Calculated properties

Calculations on S on the O site complexed with Cu on the Zn site in wurtzite zinc(II) oxide in P63mc, No. 186 (charge 0, spin 1/2, about Cs symmetry, nucleus: Cu with 3 O at 1.91 to 2.12 Å and 1 S at 2.22 Å, part of the defect and with the most spin) with PBEsol on HSE06 geometries (remark: transition-metal guests' couplings missed their lab check; much of the isotropic part may be the PAW potential's error; the orbital term is left out, and may be large) yield an isotropic ⁶³Cu hyperfine coupling a of -104 MHz.